Computed values

AgAuCd2Ga2Te6 (space group P1)
functional: BLYP
E_mix (ref. AgCdGaTe3 and AuCdGaTe3, both Cm): 0.226 meV/atom